{"formula": "W", "sg": "Im-3m", "case": "(110) surface, 11.2 Å film", "xc": "WC", "density of states within about 0.2 eV of the Fermi energy [states/eV per atom]": 0.696}
{"formula": "MoN", "sg": "P63/mmc", "case": "(11-20) surface, 7.1 Å film", "xc": "LDA", "density of states within about 0.2 eV of the Fermi energy [states/eV per atom]": 0.594}
{"formula": "WTaN₂(112̄0)", "sg": "P6̄m2, #187", "case": "slab thickness = 4.4 Å", "xc": "r²SCAN", "density of states within about 0.2 eV of the Fermi energy [states/eV per atom]": 0.732}
{"formula": "1T-NbS2", "sg": "P-3m1", "case": "sheet, 5 layers", "xc": "r²SCAN", "density of states within about 0.2 eV of the Fermi energy [states/eV per atom]": 0.547}
{"formula": "VNbCO(112̄0)", "sg": "R3m, #160", "case": "slab thickness = 9.1 Å", "xc": "r²SCAN", "density of states within about 0.2 eV of the Fermi energy [states/eV per atom]": 0.576}
{"formula": "Tl", "sg": "P63/mmc", "case": "(11-20) surface, 5.2 Å film", "xc": "WC", "remark": "doubtful", "density of states within about 0.2 eV of the Fermi energy [states/eV per atom]": 0.717}
{"formula": "Nb₂Ta₂CN₃(010)", "sg": "C2/m, #12", "case": "slab thickness = 4.5 Å", "xc": "r²SCAN", "density of states within about 0.2 eV of the Fermi energy [states/eV per atom]": 0.574}
{"formula": "ordered TiSi₀.₅Ge₀.₅(010)", "sg": "C2/m, #12", "case": "slab thickness = 3.6 Å", "xc": "r2SCAN+SOC", "density of states within about 0.2 eV of the Fermi energy [states/eV per atom]": 1.183}
{"formula": "Al₂CoCu(110)", "sg": "P4/mmm, #123", "case": "slab thickness = 6.0 Å", "xc": "LDA", "density of states within about 0.2 eV of the Fermi energy [states/eV per atom]": 0.559}
{"formula": "W₃NbS₈", "sg": "Cm, #8", "case": "two-dimensional (2D) nanosheet, layer count 1", "xc": "r2SCAN+rVV10", "density of states within about 0.2 eV of the Fermi energy [states/eV per atom]": 0.287}
{"formula": "epsilon-SnCu₃(100)", "sg": "Pmmn, #59", "case": "slab thickness = 6.4 Å", "xc": "LDA", "density of states within about 0.2 eV of the Fermi energy [states/eV per atom]": 0.378}
{"formula": "AlCoFe₂", "sg": "P4/mmm, #123", "xc": "GGA-PBE", "density of states within about 0.2 eV of the Fermi energy [states/eV per atom]": 0.934, "average Fermi velocity [10⁵ m/s]": 2.470, "degree of spin polarisation around EF [%]": -60.19, "max. atomic spin moment ms [μ_B]": 2.036}
{"formula": "tricobalt tetraselenide", "case": "(001) surface slab, slab thickness of about 11 Å", "xc": "LDA", "density of states within about 0.2 eV of the Fermi energy [states/eV per atom]": 0.912}
{"formula": "Hf2TiCN2", "sg": "I4/mmm", "xc": "LDA", "density of states within about 0.2 eV of the Fermi energy [states/eV per atom]": 0.282}
{"formula": "Ta₅ZrC₆(100)", "sg": "C2/m, #12", "case": "slab thickness = 4.8 Å", "xc": "r²SCAN", "density of states within about 0.2 eV of the Fermi energy [states/eV per atom]": 0.589}
{"formula": "TaMo2", "sg": "Cmcm", "case": "(001) surface, 4.5 Å film", "xc": "WC", "remark": "doubtful", "density of states within about 0.2 eV of the Fermi energy [states/eV per atom]": 1.022}